TlYS₂ (R3̄m)
functional: r2SCAN
D_calc: 5.66 g cm⁻³
cohesion energy: 4.76 eV per atom

Si₃I₄Cl₄ (C2)
functional: rev-vdW-DF2
D_calc: 3.07 g cm⁻³

Fe₂Co₃ (R3̄m)
functional: r2SCAN
D_calc: 8.48 g cm⁻³
ΔE vs. competing phases: 82 meV per atom
cohesion energy: 4.80 eV per atom
electronic density of states at the Fermi level N(EF): 0.74 per eV per atom

SrMnIrO₆ (P312)
functional: r2SCAN+U
D_calc: 5.97 g cm⁻³

Ba₂MnTcO₆ (R3̄m)
functional: r2SCAN+U
D_calc: 6.72 g cm⁻³
ΔE vs. competing phases: 5 meV per atom

ScMn₂P₂ (I4/mmm)
functional: r2SCAN
D_calc: 5.30 g cm⁻³
ΔE vs. competing phases: 134 meV per atom
cohesion energy: 4.33 eV per atom
electronic density of states at the Fermi level N(EF): 0.37 per eV per atom

CmTa₄C₅ (R3̄m)
functional: r2SCAN
D_calc: 14.29 g cm⁻³
ΔE vs. competing phases: -1 meV per atom
cohesion energy: 7.97 eV per atom
electronic density of states at the Fermi level N(EF): 0.25 per eV per atom

Sr₂CuO₂Cl₂ (strontium copper oxychloride) (I4/mmm)
functional: r2SCAN
D_calc: 4.58 g cm⁻³
ΔE vs. competing phases: -21 meV per atom
cohesion energy: 4.63 eV per atom

Rb₂ZnGeSe₄ (I4̄2m)
functional: r2SCAN+rVV10
D_calc: 4.71 g cm⁻³
ΔE vs. competing phases: 7 meV per atom
cohesion energy: 3.25 eV per atom

SrMgSiSe₄ (Ama2)
functional: PBE
D_calc: 3.90 g cm⁻³
ΔE vs. competing phases: -12 meV per atom
cohesion energy: 3.76 eV per atom

Fe₃Zn (Fm3̄m)
functional: r2SCAN
D_calc: 7.96 g cm⁻³
cohesion energy: 3.82 eV per atom
electronic density of states at the Fermi level N(EF): 0.373 per eV per atom

GaAlN2 (Pmc21)
functional: PBE
D_calc: 4.62 g cm⁻³
ΔE vs. competing phases: 1 meV per atom
cohesion energy: 5.06 eV per atom

Sr4Cd3Si5 (P-6m2)
functional: r2SCAN
D_calc: 4.41 g cm⁻³
ΔE vs. competing phases: 47 meV per atom
cohesion energy: 3.20 eV per atom
electronic density of states at the Fermi level N(EF): 0.23 per eV per atom

HgBe₃CrCl₈ (C2)
functional: r2SCAN+U
D_calc: 3.07 g cm⁻³
ΔE vs. competing phases: 56 meV per atom

Co₃P (tricobalt phosphide) (Pnma)
functional: r2SCAN
D_calc: 7.99 g cm⁻³
ΔE vs. competing phases: 166 meV per atom
cohesion energy: 4.57 eV per atom
electronic density of states at the Fermi level N(EF): 0.76 per eV per atom

CsKPtAs₂ (Cmcm)
functional: r2SCAN
D_calc: 5.62 g cm⁻³
ΔE vs. competing phases: -19 meV per atom
cohesion energy: 3.25 eV per atom

RbNi2S3 (R-3m)
functional: r2SCAN+rVV10
D_calc: 3.98 g cm⁻³
ΔE vs. competing phases: 20 meV per atom
cohesion energy: 4.07 eV per atom

Cs₃NaTe (Pnma), no spin
functional: PBE
D_calc: 2.31 g cm⁻³
cohesion energy: 1.67 eV per atom

ScB₂C (Pbam)
functional: PBE
D_calc: 3.50 g cm⁻³
ΔE vs. competing phases: 48 meV per atom
cohesion energy: 6.70 eV per atom
electronic density of states at the Fermi level N(EF): 0.21 per eV per atom

CdSnSeBr2 (Pnma)
functional: r2SCAN+rVV10
D_calc: 5.35 g cm⁻³
ΔE vs. competing phases: 41 meV per atom
cohesion energy: 2.87 eV per atom

KNaPb₂Se₃ (P1̄)
functional: r2SCAN+rVV10
D_calc: 5.46 g cm⁻³
cohesion energy: 3.24 eV per atom

SrCdPb (Pnma)
functional: r2SCAN
D_calc: 7.40 g cm⁻³
ΔE vs. competing phases: 14 meV per atom
cohesion energy: 2.45 eV per atom
electronic density of states at the Fermi level N(EF): 0.19 per eV per atom

LiSrSb (P6₃/mmc)
functional: LAK
D_calc: 4.12 g cm⁻³

SnRuTe (Pmn21)
functional: r2SCAN
D_calc: 8.76 g cm⁻³
ΔE vs. competing phases: 34 meV per atom

Rb₄Ti₃F₁₃ (I4̄)
functional: r2SCAN+U
D_calc: 3.55 g cm⁻³
ΔE vs. competing phases: 39 meV per atom

Na₂CoAlO₄ (C2/m)
functional: r2SCAN+U
D_calc: 4.35 g cm⁻³
ΔE vs. competing phases: 11 meV per atom

Li2Ge2O5 (Ccc2)
functional: r2SCAN
D_calc: 3.52 g cm⁻³
cohesion energy: 4.79 eV per atom

Sc₃V₂Si₃ (P6₃/mcm)
functional: PBE
D_calc: 4.07 g cm⁻³
ΔE vs. competing phases: 26 meV per atom
cohesion energy: 5.28 eV per atom
electronic density of states at the Fermi level N(EF): 0.69 per eV per atom

CsMn₂Au₄Zn₂ (C2/m)
functional: r2SCAN
D_calc: 9.68 g cm⁻³
cohesion energy: 2.90 eV per atom
electronic density of states at the Fermi level N(EF): 0.31 per eV per atom

RbB₂F₇ (C2)
functional: r2SCAN
D_calc: 2.77 g cm⁻³
ΔE vs. competing phases: 11 meV per atom
cohesion energy: 5.03 eV per atom

CoBeB (Ima2)
functional: r2SCAN
D_calc: 5.74 g cm⁻³
cohesion energy: 5.15 eV per atom
electronic density of states at the Fermi level N(EF): 0.37 per eV per atom

Li2EuGeO4 (I-42m)
functional: r2SCAN
D_calc: 5.39 g cm⁻³
cohesion energy: 4.98 eV per atom